PBEsol on HSE06 geometries run on cubic diamond (carbon), Ge_C–N_C center, charge 0, spin 1/2, about Cs symmetry, nucleus: C with 3 C at 1.49 Å, with the most spin finished: A_iso(¹³C) = 131 MHz, axial component b of the carbon-13 hyperfine tensor (A∥ = a + 2b) = 59.2 MHz, local spin population from Voronoi analysis = 0.495 electrons